First-principles data

## InGaZnO4 (space group P2/m), S on O's site, with its cations ordered, on the O site with 1 Ga + 3 In neighbours at a mean 2.15 Å, net spin 0 μB at charge +6 and 1 μB at charge +5, in a metastable form at charge +6
r2SCAN + one-dimensional multiphonon theory with HSE06 coupling results
remark: it has rearranged away from the named sites; the same atoms are lower as another defect; one charge is never the lowest (negative U); an unsure charge correction; the carrier changes its orbital on the way; from an extrapolated curve; near or past the s-wave limit, so it only shows fast capture; such values missed their lab check badly, and real capture can be far faster
direct multiphonon capture cross-section at 300 K (electron capture at charge +6): 1.2e-12 cm²

## otherwise H-covered Si(001)-2×1, band of the Ge-H stretch of GeH bonded to three Si (one mode per cell) at the reacting site after the step Cl* + H* → HCl(g) (with one atom from each of two neighbouring top atoms that aren't dimerised (SiH-Cl and GeH-H); each site atom also has an outer H), 2.4 nm² cell
DFT-PBEsol results
remark: the product may have lower forms
harmonic wavenumber: 2014 cm-1

## isolated system of one neutral nickel atom and one neutral lutetium atom, lowest-energy electronic solution found, vs. two non-interacting atoms
scalar-relativistic r2SCAN results
remark: not checked against measurements
interaction energy (1.3 Å apart): 24.96 eV
interaction energy (1.4 Å apart): 13.53 eV
interaction energy (1.5 Å apart): 6.570 eV
interaction energy (1.6 Å apart): 2.409 eV
interaction energy (1.8 Å apart): -1.514 eV
interaction energy (2 Å apart): -2.765 eV

## amorphous HfO2 with 6.7 OH/nm², reaction [C5H9O2]* + HfCp(NMe2)3 → NMe2* + [C5H9O2]Hf(C5H5)(NMe2)2* (HfCp(NMe2)3 = (cyclopentadienyl)tris(dimethylamido)hafnium) at a full inhibitor layer of pivalic acid (bound by tBuCOOH + OH* → C5H9O2* + H2O; 3.3 per nm²), at a gas pressure of 10 Pa, in a 1.19 nm² simulation cell
transition-state theory on r2SCAN+rVV10 results
remark: not checked against measurements; from a constrained structure, not a true saddle; one patch of a glass that a learned potential made; the final products' energy is unknown; with estimated vibrations
log10 of the net rate per site in s⁻¹, ignoring competing reactions (150 °C): -33.3
log10 of the net rate per site in s⁻¹, ignoring competing reactions (250 °C): -28.3
log10 of the net rate per site in s⁻¹, ignoring competing reactions (350 °C): -24.9

## rearranged form of amorphous Ta2O5 with OH, after adsorbing 6.3 HF per nm², removal of one surface atom as TaF5(g), 1.27 nm² cell
HSE06//r2SCAN+rVV10 results
remark: not checked against measurements; a rebuilt layer, which a real surface needn't reach; an upper bound; one patch of a glass that a learned potential made
removal energy (at the easiest site found, with any ligands taken from the surface): 5.05 eV

## dried amorphous SiO2 surface with strained, exposed Si and a free OH density of 1.4 nm⁻², surface O atom (bonded to Si, and to C of the adsorbate; 1.9 Å below the adsorbate-free surface's top heavy atom) beside reacted hexafluorobutadiene (inserted into a surface Si-O bond), adsorbed at a surface density of 0.69 × 10¹⁴ per cm²
r2SCAN+rVV10 results
remark: one small patch, and a learned potential made the glass; the surface is metastable, as it has a lower form; other products may be lower
bond length O-Si: 1.65 Å
bond length O-C (to the adsorbate): 1.35 Å

## Al2MgO4 spinel (space group Fd-3m, No. 227), N substituting for O (N_O)
G0W0@r2SCAN + r2SCAN relaxation energies results
remark: an unsure finite-size correction; the carriers may be the host's own; a charge may not be stable; the host's gap may be too narrow; not converged with the cell's size; not checked against measurements
transition level above valence band (+4/+3): 0.75 eV
transition level above valence band (+3/+2): 1.80 eV

## reaction Ru(dmbd)(CO)2* → Ru(CO)2* + dmbd* on Ru(0001), dmbd: 2,3-dimethylbutadiene
RPBE//rev-vdW-DF2 results
remark: an earlier saddle may be higher; only an estimate, as no saddle converged
activation barrier from the adsorbed reactant: 1.39 eV

## amorphous Al2O3 with 7.2 OH/nm², reaction BCl3 → BCl2* + Cl*, 1.11 nm² supercell
ωB97M-V//r2SCAN+rVV10 results
remark: not checked against measurements; one patch of a glass that a learned potential made; other bonds change too; the slab has a lower form
reaction energy (from the separated reactants to the adsorbed products): -1.61 eV

## single Ga-for-Co substitution 2.1 Å under the mixed Al–Co termination of CoAl(110)
r2SCAN+rVV10 on rescaled rev-vdW-DF2 geometries results
remark: the same calculation in rev-vdW-DF2 missed its lab check on pure metals; the slab may have a lower magnetic state; run without spin, though it may be magnetic; metastable, as a structure with a displaced host atom lies lower
substitution energy (Ga taken from gaseous GaH3 minus 3/2 H2, Co returned to ferromagnetic solid Co): -0.35 eV
segregation energy (from the like site 4.1 Å deep, negative if this site is favored): -0.88 eV

## wurtzite AlN, Y substituting for Al (Y_Al), ground-state structure at each charge state q
hybrid DFT (HSE06) results
remark: not checked against measurements
transition level above valence band (+1/0): 0.10 eV
pressure coefficient of the transition level's height above the valence band (+1/0): 1 meV/GPa
pressure coefficient of the transition level's depth below the conduction band (+1/0): 42 meV/GPa

## Ce:ZrO2 in the antipolar Pbca phase, 6.25 cation% Ce, epitaxially strained to the (001) plane of the polar phase at -3% biaxial strain, in its own lowest-energy orientation, single Zr30Ce2O64 SQS
DFT (LDA) results
remark: not checked against measurements
shortest edge of the pseudocubic cell: 4.892 Å
middle edge of the pseudocubic cell: 5.072 Å
longest edge of the pseudocubic cell: 5.277 Å